First-principles data

Compound; Symmetry; Method; Principal component of the electric field gradient at the gold site [×10²¹ V/m²]; Au quadrupolar asymmetry parameter η_Q
Zr2AuZn2; P4/mbm, no. 127; DFT-r2SCAN; 16.0; 0.00